Computed values

3R-MoS2 (space group R3m), interstitial Si | HSE (remark: a lower state may be missing; this method missed its lab check) | ε(2+/0) − Ev 1.03 eV | Ec − ε(2+/0) 0.31 eV
the reaction cyclo[CH2CH2CH2CH2CH]* → cyclo[CH2CH2CH2CHCH]* + H* on Al-terminated Al3Ta(110) | RPBE//rev-vdW-DF2 | activation energy from the adsorbed reactant 1.04 eV
amorphous InGaZnO4 of low density (4.75 g/cm³), In atom (with a share of the trapped electrons; neighbours O at 2.17 and 2.26 Å; nearest metal Zn at 3.33 Å; 3.12 Å from the defect) at interstitial H (charge -1; as a hydroxyl; nearest metals Ga at 2.5 Å, Zn at 2.7 Å, In at 2.8 Å, In at 3.1 Å and In at 3.1 Å) | r²SCAN (remark: not checked against measurements; a learned potential made the glass; metals trap two of the electrons, and in HSE06 such forms are almost never as stable as charge +1; includes a lasting rearrangement of the glass; without the cell's charged background, about 0.2 eV higher per unit of positive charge; with the core hole its sign may differ) | initial-state contribution to the In 1s binding energy shift from the average over In atoms in the defect-free film -0.18 eV | change in the atom's initial-state In 1s binding energy on introducing the defect 0.08 eV
RuH2(PF3)2(ads) → RuH(PF3)2(ads) + H(ads) on the Ru(0001) surface | harmonic transition-state theory on optB88-vdW//rev-vdW-DF2 (remark: the same calculation in rev-vdW-DF2 missed its lab check on barriers; a ligand is bound by another atom than usual) | decadic logarithm of the forward rate coefficient in s⁻¹ at 200 °C 11.7 | decadic logarithm of the forward rate coefficient in s⁻¹ at 300 °C 12.0 | decadic logarithm of the forward rate coefficient in s⁻¹ at 400 °C 12.2
single V adatom on a free-standing pristine 1H-MoSe2 monolayer | HSE06+rVV10 on r2SCAN+rVV10 geometries (remark: not checked against measurements; the top is a crossing of two electronic states; a trap on the path costs more to leave; assumes that the spin changes freely) | activation energy for penetration of the sheet from the site where it lands 1.27 eV
hydroxylated α-cristobalite SiO2(101) (single silanols, 4.9 OH/nm²), band of the Mo-O stretch of OH bonded to Mo (one mode per cell) at the reacting site after the step O-MoCl4* + H2O + H2O → O-MoCl3(OH)* + HCl + H2O (earlier: MoCl5 binds at O-H and loses Cl as HCl), 1.6 nm² cell | GGA-PBEsol (remark: the product may have lower forms) | average bond length for the stretching mode 1.870 Å
Si3Ge (P-4m2) with As on 6.25% of the Ge sites (7.5×10²⁰ cm⁻³), ordered alloy, periodic array of neutral dopants, at the undoped r2SCAN lattice | r²SCAN (remark: the same calculation in HSE06 missed its lab check) | relative SOC correction to m_opt for the undoped host with rigid bands at the same electron concentration n 0.0 %
CCCC* → CCC* + C* on Al/Ir-terminated IrAl(110) | harmonic transition-state theory on r2SCAN+rVV10//rev-vdW-DF2 (remark: the same calculation in rev-vdW-DF2 missed its lab check on barriers) | decadic logarithm of the forward rate coefficient in s⁻¹ at 200 °C -13.5 | decadic logarithm of the forward rate coefficient in s⁻¹ at 300 °C -8.8 | decadic logarithm of the forward rate coefficient in s⁻¹ at 400 °C -5.5 | common logarithm of the rate constant of the back reaction in s⁻¹ per site, at 300 °C and unit coverages -1.0